Computed values

When gaseous BCl3(PH3) (name: trichloro(phosphine)boron) is calculated with binary-encounter-Bethe (BEB) theory on G0W0 levels//ωB97X-D3(BJ) (remark: not checked against measurements), the electron-impact ionization rate coefficient (Maxwellian electrons, kT = 2 eV) is 4e-16 m³/s, the electron-impact ionization rate coefficient (Maxwellian electrons, kT = 3 eV) is 3.6e-15 m³/s, the electron-impact ionization rate coefficient (Maxwellian electrons, kT = 5 eV) is 2.4e-14 m³/s and the electron-impact ionization rate coefficient (Maxwellian electrons, kT = 10 eV) is 1.3e-13 m³/s.
When gaseous ReBr3 (name: rhenium tribromide) is calculated with binary-encounter-Bethe (BEB) theory on G0W0 levels//ωB97X-D3(BJ) (remark: not checked against measurements), the electron-impact ionization rate coefficient (Maxwellian electrons, kT = 2 eV) is 7e-16 m³/s, the electron-impact ionization rate coefficient (Maxwellian electrons, kT = 3 eV) is 5.4e-15 m³/s, the electron-impact ionization rate coefficient (Maxwellian electrons, kT = 5 eV) is 3.3e-14 m³/s and the electron-impact ionization rate coefficient (Maxwellian electrons, kT = 10 eV) is 1.5e-13 m³/s.
We ran binary-encounter-Bethe (BEB) theory on G0W0 levels//ωB97X-D3(BJ) on gaseous ScCl3(CO) (name: carbonyltrichloroscandium) (remark: not checked against measurements) and found that its electron-impact ionization rate coefficient (Maxwellian electrons, kT = 2 eV) is 2.9e-16 m³/s, its electron-impact ionization rate coefficient (Maxwellian electrons, kT = 3 eV) is 2.9e-15 m³/s, its electron-impact ionization rate coefficient (Maxwellian electrons, kT = 5 eV) is 2.1e-14 m³/s and its electron-impact ionization rate coefficient (Maxwellian electrons, kT = 10 eV) is 1.1e-13 m³/s.
We ran binary-encounter-Bethe (BEB) theory on G0W0 levels//ωB97X-D3(BJ) on gaseous Ni(OH)(iPr-amd) (name: (N,N'-diisopropylacetamidinato)(hydroxo)nickel) (remark: not checked against measurements) and found that its electron-impact ionization rate coefficient (Maxwellian electrons, kT = 2 eV) is 8.1e-16 m³/s, its electron-impact ionization rate coefficient (Maxwellian electrons, kT = 3 eV) is 6e-15 m³/s, its electron-impact ionization rate coefficient (Maxwellian electrons, kT = 5 eV) is 3.8e-14 m³/s and its electron-impact ionization rate coefficient (Maxwellian electrons, kT = 10 eV) is 2e-13 m³/s.
We ran binary-encounter-Bethe (BEB) theory on Hartree-Fock orbitals with an ωB97M-V threshold on gaseous NiI2 (name: nickel diiodide) (remark: not checked against measurements) and found that its electron-impact ionization rate coefficient (Maxwellian electrons, kT = 2 eV) is 5.9e-16 m³/s.
We ran binary-encounter-Bethe (BEB) theory on G0W0 levels//ωB97X-D3(BJ) on gaseous Ti(NH2)2(NMe2)2 (name: diamidobis(dimethylamido)titanium) (remark: not checked against measurements) and found that its electron-impact ionization rate coefficient (Maxwellian electrons, kT = 2 eV) is 1.2e-15 m³/s, its electron-impact ionization rate coefficient (Maxwellian electrons, kT = 3 eV) is 7.8e-15 m³/s, its electron-impact ionization rate coefficient (Maxwellian electrons, kT = 5 eV) is 4.4e-14 m³/s and its electron-impact ionization rate coefficient (Maxwellian electrons, kT = 10 eV) is 2.1e-13 m³/s.
When gaseous TePh2 (name: diphenyltellurium) is calculated with binary-encounter-Bethe (BEB) theory on Hartree-Fock orbitals with an ωB97M-V threshold (remark: not checked against measurements), the electron-impact ionization rate coefficient (Maxwellian electrons, kT = 2 eV) is 1.8e-15 m³/s, the electron-impact ionization rate coefficient (Maxwellian electrons, kT = 3 eV) is 1e-14 m³/s, the electron-impact ionization rate coefficient (Maxwellian electrons, kT = 5 eV) is 5.3e-14 m³/s and the electron-impact ionization rate coefficient (Maxwellian electrons, kT = 10 eV) is 2.3e-13 m³/s.
When gaseous FeH2 (name: iron dihydride) is calculated with binary-encounter-Bethe (BEB) theory on G0W0 levels//ωB97X-D3(BJ) (remark: not checked against measurements), the electron-impact ionization rate coefficient (Maxwellian electrons, kT = 2 eV) is 2e-16 m³/s, the electron-impact ionization rate coefficient (Maxwellian electrons, kT = 3 eV) is 1.5e-15 m³/s, the electron-impact ionization rate coefficient (Maxwellian electrons, kT = 5 eV) is 8.9e-15 m³/s and the electron-impact ionization rate coefficient (Maxwellian electrons, kT = 10 eV) is 4e-14 m³/s.